First-principles data

[r²SCAN] amorphous Hf54Si46 oxide (remark: a learned potential made the glass): static dielectric constant = 9.796
[r2SCAN+rVV10] a-Bi₀.₅La₀.₅O₁.₅ (remark: a learned potential made the glass): mean Born charge (Bi) = 3.46 e, mean Born charge (La) = 4.17 e, mean Born charge (O) = -2.54 e